First-principles data

PBEsol on rescaled r²SCAN geometries run on tungsten mononitride [Pm-3m], one Ar atom captured by the N monovacancy (remark: not checked against measurements; the lowest interstitial has a host atom off its site, which may take a high barrier to reach; in the undisturbed crystal it would dissolve less, bind to vacancies much more strongly and perhaps move faster; the small cell strains the interstitial, raising its energy) finished: log10 of the vacancies per host atom needed to trap half of the Ar (100 °C) = -48.4, log10 of the vacancies per host atom needed to trap half of the Ar (400 °C) = -26.5, log10 of the vacancies per host atom needed to trap half of the Ar (800 °C) = -16.4
r²SCAN run on titanium disilicide [Fddd], one Ar atom captured by the Ti monovacancy (remark: not checked against measurements; the small cell strains the interstitial, raising its energy) finished: log10 of the vacancies per host atom needed to trap half of the Ar (100 °C) = -40.9, log10 of the vacancies per host atom needed to trap half of the Ar (400 °C) = -23.0, log10 of the vacancies per host atom needed to trap half of the Ar (800 °C) = -14.7